With r²SCAN+rVV10, we obtain for Cu_5/Si(100)-p(2×2), clean, asymmetric dimers (most stable three-dimensional or standing geometry) (remark: an atom lies within the surface) a shortest Cu-Cu bond length in the cluster of 2.37 Å, a shortest interatomic distance to Si in the surface of 2.34 Å, a sum of the Hirshfeld spin moments of the cluster atoms of 0.0 μB and an adhesion energy relative to the free cluster frozen in its supported geometry (positive = bound) of 10.45 eV.
With r²SCAN+rVV10, we obtain for 4 Cu atoms clustered on an α-cristobalite SiO2(101) surface having 4.9 single surface hydroxyls (one OH per Si) per nm² (lowest-energy flat-lying configuration) (remark: the flat form isn't level) a shortest Cu-Cu bond length in the cluster of 2.24 Å, a shortest interatomic distance to O in the surface of 1.98 Å, a cluster charge by Bader (QTAIM) partitioning of 0.12 e, a sum of the Hirshfeld spin moments of the cluster atoms of 0.0 μB and an adhesion energy relative to the free cluster frozen in its supported geometry (positive = bound) of 1.69 eV.